Computed values

Compound  System  Method  Remark  Zero-point energy correction to the activation energy for diffusion [eV]
one nitrogen atom introduced into the amorphous Ti35Si22N43 structure  mean of the model structures  r2SCAN  not checked against measurements; a most stable site has a host atom moved to another place, and a lower one may have been missed; exchange with the host's own atoms wasn't searched, and may be easier; a learned potential made the glass  -0.04